Simulation summary

In2GaAlSb4 [R3m, rhombohedral] by MACE-MPA-0 (machine-learned potential) -> lowest Γ-point phonon frequency excluding acoustic modes (imaginary reported as negative) 30.71 cm^-1
Ge9Si [I-4m2] by Tersoff (force field) -> lowest Γ-point phonon frequency excluding acoustic modes (imaginary reported as negative) 81.54 cm^-1
trigonal Se [P3121] by rSCAN -> lowest Γ-point phonon frequency excluding acoustic modes (imaginary reported as negative) 95.10 cm^-1
anti-NiAs-type niobium nitride, (0001) in-plane biaxial strain of +3%, no out-of-plane cell relaxation by PBEsol -> lowest Γ-point phonon frequency excluding acoustic modes (imaginary reported as negative) 141.8 cm^-1
SnCSi6 [R3m, rhombohedral] by PBE -> lowest Γ-point phonon frequency excluding acoustic modes (imaginary reported as negative) 100.8 cm^-1
InN (indium nitride), under biaxial strain of +0.75% in the (10-10) plane by GFN1-xTB (tight binding) -> lowest Γ-point phonon frequency excluding acoustic modes (imaginary reported as negative) 68.28 cm^-1
TaNb2C3 [R32, rhombohedral] by PBEsol -> lowest Γ-point phonon frequency excluding acoustic modes (imaginary reported as negative) 160.2 cm^-1
Hf3Zr4N7 [C2/m, monoclinic] by PET-OMat-S (machine-learned potential) -> lowest Γ-point phonon frequency excluding acoustic modes (imaginary reported as negative) 91.54 cm^-1